Simulation summary

With r2SCAN-D4//ωB97X-D3(BJ), we obtain for the gas-phase dissociative ionization e⁻ + ZrMeCl2 → ZrMeCl⁺ + Cl + 2 e⁻ (remark: not checked against measurements) a thermodynamic energy threshold E_thr at 0 K of 12.03 eV. Calculations on the reaction O-H* + Sn(tBu)(NMe2)3 → O-Sn(tBu)(NMe2)2* + HNMe2 (first ligand exchange) on wurtzite ZnO(0001) with a bridging hydroxyl coverage of 5.6 OH/nm² (1.08 nm² supercell) with rev-vdW-DF2//r2SCAN+rVV10 (remark: r2SCAN+rVV10 missed its lab check on barriers; the polar slab has an unscreened field) yield an Ea (relative to the adsorbed state) of 0.11 eV, an ETS relative to separated reactants of -1.42 eV, an Eb,rev referenced to the adsorbed products of 0.63 eV and an energetic span δE, max(Ej − Ei) with state j after state i, desorption included of 0.42 eV. With HSE06, we obtain for a P_{Hf} center in monoclinic HfO2 (No. 14) (μ_tot(q = 0) = 1 μB, μ_tot(q = -1) = 0 μB) (remark: one charge is never the lowest (negative U); such values missed their lab check) an emission linewidth at 0 K for electron capture by the 0 charge state of 0.63 eV. Calculations on gaseous GeBrI2⁻ (singlet, anion of: bromodiiodogermyl radical) with ωB97X-D3(BJ) yield a mode 1 harmonic frequency (6 modes sorted low to high) of 60 cm^-1, a mode 2 harmonic frequency (6 modes sorted low to high) of 68 cm^-1, a mode 3 harmonic frequency (6 modes sorted low to high) of 90 cm^-1, a mode 4 harmonic frequency (6 modes sorted low to high) of 204 cm^-1, a mode 5 harmonic frequency (6 modes sorted low to high) of 211 cm^-1 and a mode 6 harmonic frequency (6 modes sorted low to high) of 246 cm^-1. Calculations on an O atom (bonded to 1 In, 1 Ga and 1 Zn; 3.10 Å from the defect) at an O vacancy holding two H (charge +2; as one H on metal and a hydroxyl; the missing O was bonded to 2 In and 1 Ga; nearest metals Ga at 1.8 Å, In at 2.3 Å, In at 2.4 Å, Ga at 3.2 Å and In at 3.4 Å) in InGaZnO4 in a low-density amorphous state at 5.24 g/cm³ with LAK on r2SCAN geometries (remark: such values missed their lab check; a learned potential made the glass) yield an electric quadrupole coupling constant C_Q of the O-17 nucleus of 5.03 MHz. With rev-vdW-DF2, we obtain for a single Al-for-Rh substitution 3.3 Å deep in Si-terminated RhSi(011) (MnP prototype) (axis convention b < a < c) a height of the aluminum atom over the uppermost atoms of the pristine surface of -3.13 Å, an off-site displacement of Al of 0.21 Å, a minimum Al–Si interatomic distance of 2.54 Å, a minimum Al–Rh interatomic distance of 2.63 Å, a net charge on aluminum (Bader partitioning) of 1.85 e and a max. host atom displacement of 0.31 Å. With HSE06, we obtain for a Zr_{Si} center in alpha-quartz O2Si (No. 154) (charge -1, spin 1/2, about C2 symmetry, nucleus: O with 2 Si at 1.60 to 1.63 Å, 3.56 Å from the atom with the most spin, mean of 2 alike) (remark: a lower, rearranged state exists) an isotropic hyperfine parameter a for ¹⁷O of -16.6 MHz, a uniaxial hyperfine constant b of the oxygen-17 nucleus (A∥ = a + 2b) of -0.81 MHz, a nuclear quadrupole coupling constant of ¹⁷O of -5.48 MHz, a nuclear quadrupole coupling asymmetry η of 0.18, a site spin magnetisation (Voronoi-cell integration) of 0.026 electrons and a PAW-sphere s spin population of the atom of 0.002 electrons. Calculations on the reaction AlMe3 → AlMe2* + Me* (AlMe3 = trimethylaluminium) at a full inhibitor layer of acetic acid (bound by AcOH → C2H3O2* + ½ H2; 6.7 per nm²) on bare Cu(111) slab (surface cell area 1.48 nm²) with r2SCAN+rVV10 (remark: not checked against measurements; the inhibitors move aside, over an unknown barrier) yield an energy of the adsorbed products relative to the separated reactants of -1.71 eV. Calculations on an isolated He⁰–Na⁰ atom pair (lab energies for He on stationary Na, classical scattering off the repulsive wall of the lowest electronic state found) with scalar-relativistic r2SCAN (remark: not checked against measurements) yield a nuclear stopping cross section at 117 eV of 28.8 eV Å², a nuclear stopping cross section at 352 eV of 31.6 eV Å², a nuclear stopping cross section at 1174 eV of 33.0 eV Å² and a nuclear stopping cross section at 3522 eV of 27.8 eV Å². With HISS, we obtain for an O vacancy near the interface of orthorhombic Hf0.5Zr0.5O2(100) on amorphous SiO2 (4.6 Å into the amorphous SiO2 from interface 2, at a site bonded to 2 Si) (remark: one site in one model; shallow levels aren't counted) a stable charge q for EF at the VBM of orthorhombic Hf0.5Zr0.5O2 of 2 e and a thermodynamically stable charge state at EF = E_CBM of orthorhombic Hf0.5Zr0.5O2 of 0.00 e. With HSE06, we obtain for Y,Ga-codoped polar orthorhombic (Pca2_1) Hf0.5Zr0.5O2 with Y on 6.25% and Ga on 6.25% of the cation sites and compensating vacancies on 3.12% of the O sites (fully relaxed, single Hf14Zr14Y2Ga2O62 SQS) (remark: not checked against measurements; the cell is held, and may deform if free) a direction-averaged optical permittivity of 4.41. Calculations on the gas-phase dissociation SiMe(OEt)2⁻ → Si(OEt)2⁻ + CH3 with ωB97M-V//ωB97X-D3(BJ) (remark: not checked against measurements) yield a ΔE of dissociation at 0 K of 3.16 eV. Calculations on a Ga atom (bonded to 3 N at 1.87 to 1.89 Å; 0.0 Å from the defect's centre; 1.1 Å into the GaN from the interface at the Ga face (0001) of GaN) at a Ga dangling bond (backed by three N) (charge +1; 1.1 Å into the GaN from the interface at the Ga face (0001) of GaN) in a stack of SiO2/GaN stack with interfaces on the polar GaN faces with r2SCAN ΔSCF on HSE06 geometries (remark: atoms' shifts narrowly missed their lab check; one small model of the interface) yield a ΔBE (Ga 2p, same atom, with defect minus without) of 1.75 eV. Calculations on the reaction CO* → C* + O* on Mo/Si-terminated tetragonal MoSi2(110) with RPBE//rev-vdW-DF2 (remark: a much lower path may exist) yield an energy barrier for the surface reaction from the adsorbed initial state of 2.04 eV and a transition-state level on the energy profile, with the gas-phase reactant as zero of 0.42 eV. With r2SCAN on r2SCAN+rVV10 geometries, we obtain for a free-standing (-111) film of 6 cation layers cut from monoclinic (P21/c) HfO2 (bare, doped with 2 La for Hf and 1 O vacancy per 44 Å² cell, dopants in the outermost cation layer) (remark: the same calculation in r2SCAN+rVV10 missed its lab check) a segregation energy relative to the film center (negative if favorable) of -1.640 eV per La. With DLPNO-CCSD(T)/CBS//B3LYP-D4 plus ωB97M-V/SMD solvation, we obtain for Ge–Cl bond cleavage in Ge(OH)3-Cl by OH⁻ in aqueous solution (3 additional explicit water molecules, 1 M etchant, associative mechanism) (remark: this method missed its lab check; the change with temperature is unreliable) a log10 of the pseudo-first-order Eyring rate constant per bond in s⁻¹ at 80 °C and 1 mol/L etchant of 5.0. Calculations on an In atom (with a share of the trapped electrons; neighbours O at 2.10, 2.16, 2.22 and 2.31 Å; nearest metal In at 2.82 Å; 5.3 Å from the defect) at interstitial H (charge -1; as a hydroxyl; nearest metals In at 2.6 Å, In at 2.7 Å, In at 2.9 Å, In at 2.9 Å and Ga at 3.2 Å) in amorphous In-Ga-Zn-O (In:Ga:Zn = 3:2:1) with HSE06 ΔSCF on r2SCAN geometries (remark: not checked against measurements; a learned potential made the glass; it may ionize in a larger cell; metals trap two of the electrons, and in HSE06 such forms are almost never as stable as charge +1; without the cell's charged background, about 0.2 eV higher per unit of positive charge) yield a ΔEB(In 3d) with respect to the pristine-film In average of -0.68 eV. Calculations on the reaction H2* → 2 H* on Rh(111) precovered with 1.3 (Cp) per nm² (1.57 nm² cell) with RPBE//rev-vdW-DF2 yield a reverse activation energy relative to the separately adsorbed products of 0.61 eV and a transition-state level on the energy profile, with the gas-phase reactant as zero of -0.13 eV. With r²SCAN, we obtain for V_Ni at the Si-terminated (011) surface of MnP-type NiSi (unreconstructed surface, lowest-energy termination) (remark: not checked against measurements; a lower path may exist; may not be converged with the cell's size) a Vineyard prefactor for hopping across [100] of 7.9 THz and an imaginary frequency of the transition state across [100] (absolute value) of 2.9 THz. With r2SCAN-D4//ωB97X-D3(BJ), we obtain for the reaction CuI2(g) → CuI(g) + I(g) (remark: not checked against measurements; the double hybrid and the other functionals disagree) a bond strength (BDE, 0 K) of 2.35 eV. Calculations on a parallel bilayer of GaSe-type AlS on H-MoTe2 in AbA BccB stacking (registry given bottom first, anions in caps, strained to a shared lattice constant a) with optB86b-vdW (remark: not checked against measurements) yield an electrostatic potential difference (vacuum above minus vacuum below) of 58.8 mV, an interlayer shear frequency ωS in the rigid-layer model of 18.7 cm^-1 and a rigid-layer breathing mode frequency of 33.1 cm^-1. With rev-vdW-DF2//r2SCAN+rVV10, we obtain for the reaction Si3H8(g) → SiH(SiH3)2* + H* (dissociative adsorption) at neighbouring atoms of two dimers in one row (bare Ge and bare Ge) on bare Si(001)-2×1 surface (2.36 nm² supercell) (remark: not checked against measurements) a ΔE_ads before reaction (negative if bound) of -0.67 eV. With ωB97M-V//ωB97X-D3(BJ), we obtain for gaseous W(C6H6)(CO)3 (name: (benzene)tricarbonyltungsten) a W 5d contribution to the hole orbital after ionisation without geometry relaxation of 63 %, an O 2p contribution to the hole orbital after ionisation without geometry relaxation of 18 %, a C 2p contribution to the hole orbital after ionisation without geometry relaxation of 14 % and a √⟨r²⟩ of the orbital emptied upon vertical ionization of 1.9 Å. With ωB97X-D3(BJ), we obtain for gaseous GeF2Cl2⁻ (doublet, anion of: dichlorodifluorogermane) a zero-point vibrational energy (ZPVE) of 0.164 eV, a minimum harmonic frequency ω_min of 86 cm^-1 and a maximum harmonic wavenumber ν̃_max of 643 cm^-1.